{"formula": "dried amorphous SiO2, with strained, exposed Si and 1.4 free OH per nm²", "case": "surface Si atom (bonded to 5 O; 2.0 Å below the adsorbate-free surface's top heavy atom) beside reacted SiHCl3 (split into Cl3Si (on O) and H (on Si)), coverage 0.69 per nm²", "xc": "r2SCAN on r2SCAN+rVV10 geometries", "remark": "one small patch, and a learned potential made the glass; the surface is metastable, as it has a lower form; other products may be lower", "Bader charge of Si (ground state) [e]": 3.21, "Bader charge of Si (with the core hole, counting its charge) [e]": 3.29}
{"formula": "Si(100)-(2×1), with one H on each dimer atom", "case": "surface Si atom (bonded to H and 2 Si, and to C of the adsorbate; 0.1 Å above the adsorbate-free surface's top heavy atom) beside reacted hexafluorobutadiene (split into C4F5 (on Si) and F (on Si)), coverage 0.85 per nm²", "xc": "r2SCAN on r2SCAN+rVV10 geometries", "remark": "other products may be lower", "Bader charge of Si (ground state) [e]": 1.21, "Bader charge of Si (with the core hole, counting its charge) [e]": 0.12}